Q: What does PBEsol give for GeMgO₄Zn (Imma, orthorhombic)?
A: The electron effective mass is 0.27 electron masses.

Task: estimate the PBEsol result for GeN₄O₂Si₂Ti (P1, triclinic).
Answer: density 3.254 g/cm³, mean distance to the nearest neighbour 1.704 Å, lattice constant a 5.058 Å, lattice constant b 5.474 Å, lattice constant c 5.495 Å and mean distance from Ti to its 4 nearest neighbours 1.879 Å

Task: estimate the revPBE result for N_O (site 1 of 4) in Ag₃Ba₂LaO₇ (Pmmm, orthorhombic) (14.3% N doping).
Answer: density of states within about 0.4 eV of the Fermi level 0.484 states/eV per atom

Q: What does optB88-vdW give for the (101̄0) facet of ε-NTa (P6̄2m, hexagonal) (15.0 Å slab)?
A: The density of states within about 0.2 eV of the Fermi level is 0.366 states/eV per atom.

Q: What does LDA give for a neutral N vacancy in wurtzite AlN (P63mc) (36-atom cell) (remark: doubtful: the moment doesn't fit the electron count, so bands are partly filled on this k-mesh)?
A: The net spin moment of the cell is 0.555 μB and the largest spin moment on one atom is 0.087 μB.

Task: estimate the PBE result for CoGeNiSi (Pmn2₁, orthorhombic).
Answer: formation energy -0.39 eV per atom

Q: What does PBEsol+D3 give for Hᵢ× in AsGa₂P (Cm, monoclinic) (-0.75% biaxial strain in the (112̄0) plane (cubic {110}), 36-atom supercell, referenced to the pure elements) (remark: doubtful: it includes the strain energy of another functional's geometry)?
A: The formation energy is 1.71 eV.

Task: estimate the PET-MAD-S 1.6 (machine-learned potential) result for a sheet of HfSn2Te3Se3.
Answer: formation energy -0.56 eV per atom

Q: What does HSE06@PBE give for Hf3Zr3Si2O16 (F222)?
A: The calculated band gap is 5.88 eV.

Task: estimate the PBE result for the (101̄0) facet of Al₂Cu (P3̄m1, trigonal) (5.0 Å slab).
Answer: work function 4.31 eV

Task: estimate the PBE result for the (110) facet of F₄InTi (P4̄3m, cubic) (7.3 Å slab) (remark: doubtful: the cells may differ in a second way, such as a distortion that only some of them made, so their differences needn't come from the stated change).
Answer: calculated band gap 0.23 eV

Task: estimate the LDA result for the (010) facet of CoCuSi₂ (Pmn2₁, orthorhombic) (15.6 Å slab).
Answer: work function 4.81 eV